[LDA] (110) Heusler MnNi2Sb surface, slab thickness = 8.4 Å: density of states within about 0.2 eV of the Fermi level = 0.647 states/eV per atom, spin polarisation near the Fermi level = -11.67 %, largest spin moment on one atom = 4.200 μB